Calculated properties

BaLaScZrO<sub>6</sub> [C2/m] / r2SCAN meta-GGA / static dielectric constant 41.1
CaCo<sub>2</sub>Si<sub>2</sub> [I4/mmm] / r2SCAN meta-GGA / shear modulus 90 GPa / Young's modulus 217 GPa
Au<sub>3</sub>NbTe<sub>4</sub> [P-3m1] / r2SCAN+rVV10 / density 10.10 g/cm³ / energy above competing phases 289 meV/atom / cohesive energy 3.49 eV/atom / states at Fermi level 0.53 per eV per atom
Sc<sub>2</sub>GaAl<sub>5</sub> [P4/mmm] / phonons alone in PBEsol, at 300 K / mean free path of electrons at 300 K 18.5 nm
FeTi<sub>2</sub>NbO<sub>8</sub> [C2/m] / r2SCAN+U / density 4.76 g/cm³ / energy above competing phases 30 meV/atom
Zr2CoCuSn2 [P-4m2] / HSE06 hybrid DFT / calculated band gap 0.44 eV
Cs<sub>6</sub>TaVTe<sub>8</sub> [Pmn2<sub>1</sub>] / r2SCAN+rVV10 / density 4.74 g/cm³ / energy above competing phases 1 meV/atom / cohesive energy 3.39 eV/atom
Ba<sub>6</sub>Sn<sub>2</sub>NCl [P2<sub>1</sub>/c] / HSEsol / calculated least direct gap 0.79 eV / density 5.04 g/cm³ / energy above competing phases -13 meV/atom
Ni<sub>7</sub>GeO<sub>12</sub> [R3], double counting: following, bands: r2scan, kelvin: 600, wavelength: 633 / r2SCAN+DMFT at 600 K with no U on the anions / reflectance at 633 nm by DMFT 32 % / absorption coefficient at 633 nm by DMFT 26.0 per μm / photon energy at which an insulator's absorption reaches 5 per μm by DMFT 0.8 eV / solar absorptance of a 200 nm film by DMFT 90 %
Ag<sub>3</sub>Cu<sub>8</sub>AuO<sub>6</sub> [C2/m] / r2SCAN+U / volume 14.5 Å³/atom
K<sub>3</sub>NbO<sub>4</sub> [P2/c] / HSE06 hybrid DFT / calculated least direct gap 5.40 eV
SrAl<sub>2</sub>Bi<sub>2</sub> [R-3m] / HSE06+D3 / magnetic moment 0.00 μB/atom
Ru<sub>2</sub>Te<sub>5</sub> [Pbcn] / r2SCAN+rVV10 / density 8.45 g/cm³ / energy above competing phases 80 meV/atom / cohesive energy 3.97 eV/atom / states at Fermi level 0.48 per eV per atom
RaNiO<sub>3</sub> [P6<sub>3</sub>/mmc] / r2SCAN meta-GGA / magnetic moment 0.00 μB/atom
Mg5Sc2O8 [I4/mmm], temperature: 300 / r2SCAN meta-GGA / lattice thermal conductivity along c at 300 K by the Boltzmann equation in r2SCAN 10.07 W/(m K) / rise in the lattice thermal conductivity in r2SCAN at 300 K with one isotope of each element 1.2 %
Sc<sub>4</sub>NbN<sub>5</sub> [I4/m] / r2SCAN, from the optical spectrum / plasma energy of the free electrons 4.82 eV